Compound & System & Method & Remark & Result \\
\hline
Si(100)-(2×1) passivated with one I per dimer atom (two per dimer) & etch step (*Si)2(*SiI)SiI + I(g) → (*Si)2SiI2 + *SiI• (I• breaking the Si-Si dimer bond), in-plane supercell area: 1.18 nm2 & rev-vdW-DF2//r2SCAN+rVV10 & not checked against measurements; includes the strain of a crowded layer; without the halogen atom's spin-orbit coupling & binding energy of the reactant on the surface before reaction (negative if bound) -0.62 eV \\
α-cristobalite SiO2(101) with 4.9 single silanols per nm² & reaction O-GaEt2* + NH3 → O-GaEt(NH2)* + C2H6 (co-reactant's ligand exchange; following O-H* + GaEt3 → O-GaEt2* + C2H6; the grafted Ga is bonded to one O and one OH of the surface), 1.63 nm² cell & r2SCAN+rVV10 & not checked against measurements & pre-reaction adsorption energy, negative when bound -1.01 eV; energy of the separated products relative to the separated reactants -0.36 eV; reaction energy for the lowest-energy site found, between separated reactants and separated products -0.85 eV; E(adsorbed products) − E(separated reactants), before desorption -0.70 eV; E_des of the gaseous product 0.33 eV \\